Computed values

Q: What does a dielectric-dependent hybrid + spin-orbit coupling give for the junction between LaGaxSc1−xO3 (x = 0.5) and KxNa1−xSbO3 (x = 0.5) on a (001) GdScO3 substrate (remark: this method failed a lab check: barrier for electrons)?
A: The electron barrier from the first layer into the second is -4.96 eV.

Task: estimate the HSE06 + spin-orbit coupling result for CdS0.625Se0.375/MgS0.3125Te0.6875 on ZnTe(001).
Answer: electron barrier from the first layer into the second 1.48 eV, hole barrier from the first layer into the second -0.463 eV, theoretical first layer's gap 1.67 eV and theoretical second layer's gap 2.69 eV